compound; space group; case; functional; remark; result
InGaZnO₄; P2/m; Pt-on-Ga substitution (Pt_{Ga}), Ga/Zn row ordering, q = 0, S = 1/2, near-Cs symmetry; DFT-HSE06; -; "integrated spin density summed over all Ga sites 0.00 electrons; integrated spin density summed over all In sites 0.00 electrons; integrated spin density summed over all O sites 0.36 electrons; integrated spin density summed over all Pt sites 0.61 electrons; integrated spin density summed over all Zn sites 0.03 electrons"
the reaction MoO2(NH3)Cl* → MoO2Cl* + NH3* on Mo/N-terminated β-Mo2N(001); -; -; harmonic transition-state theory on RPBE//rev-vdW-DF2; DFT didn't follow the whole path; "log10 of the forward rate constant in s⁻¹ at 200 °C 10.0; log10 of the forward rate constant in s⁻¹ at 300 °C 10.4; log10 of the forward rate constant in s⁻¹ at 400 °C 10.7"
OH-terminated amorphous Ta₂O₅ (4.7 OH nm⁻²); -; "reaction AcOH → OAc* + H* (by O-H scission; AcOH = acetic acid), surface cell area 1.27 nm², p = 10 Pa"; transition-state theory on rev-vdW-DF2//r2SCAN+rVV10; "this method missed its lab check on sticking probabilities; one patch of a glass that a learned potential made; the slab has a lower form; with estimated vibrations"; log10 of the surface reaction rate constant relative to the adsorbed state, k in s⁻¹, T = 250 °C 9.5
amorphous SiO₂ with a surface OH concentration of 4.1 per nm²; -; reaction O-H* + SiMe3(OEt) → O-SiMe2(OEt)* + CH4 (first ligand exchange), periodic surface cell, 1.45 nm²; r2SCAN+rVV10; "one patch of a glass that a learned potential made; the saddle covers only part of the step"; "net Bader charge of the reacting O atom at the saddle point -1.54 e; net Bader charge of the reacting H atom at the saddle point 0.36 e; net Bader charge of the reacting Si atom at the saddle point 3.01 e; net Bader charge of the reacting C atom at the saddle point -0.63 e"
gas-phase dissociation Zn(OH)(Me-amd) → Zn(OH) + Me-amd; -; Me-amd: N,N'-dimethylacetamidinato; B2GP-PLYP-D3(BJ)//ωB97X-D3(BJ); not checked against measurements; energy required to break the bond at T = 0 K 3.75 eV
Ag self-diffusion along the Σ5 (310)[001] symmetric tilt grain boundary in fcc Ag; -; -; DFT-r2SCAN; this method missed its lab check; "Arrhenius activation energy for diffusion along [001], including any point-defect formation term 0.46 eV; Arrhenius activation energy for diffusion along [1-30], including any point-defect formation term 0.67 eV; activation energy in the easiest direction minus the bulk value -0.99 eV"
amorphous In-Ga-Zn oxide (In:Ga:Zn = 1:1:2); -; "O atom (bonded to 2 In and 1 Zn; 2.58 Å from the defect) at an O vacancy holding two H (charge 0; as two H on metals; the missing O was bonded to 2 In and 2 Zn; nearest metals Zn at 1.8 Å, In at 2.2 Å, In at 2.4 Å, Zn at 3.0 Å and Ga at 3.4 Å)"; DFT-r2SCAN; "not checked against measurements; a learned potential made the glass; with the core hole its sign may differ"; "O 1s XPS binding energy shift (initial-state approximation) referenced to the mean of all O sites in the defect-free film -0.80 eV; initial-state chemical shift of the O 1s XPS binding energy from the same atom's defect-free value -0.18 eV"
Ru; Fm-3m; Zr_Ru at the (111) CTB; DFT-r2SCAN; -; "Bader charge of Zr at the site nearest the fault plane 1.58 e; nearest-neighbor distance of Zr on the site nearest the fault plane 2.719 angstrom; QTAIM charge of Zr at a site remote from the fault 1.60 e; distance between Zr and its closest neighboring atom, far from the fault 2.756 angstrom; V_rel (far from the fault) 7.6 Å^3"